First-principles data

Compound	System	Functional	Remark	Upward displacement of the F atom at 54.76 fs [Å]
monoclinic HfO2(-111), bare before 0.8 nm⁻² of HF was added	recoil ejection of F from the surface, F sitting 0.81 Å below the top atom, 2-fold coordinated to substrate Hf, one run after a 8.47 eV kick straight out along the normal, lateral cell area 1.31 nm², 0 K	r²SCAN molecular dynamics	the fragment may still share charge with the slab where its flight was stopped	3.56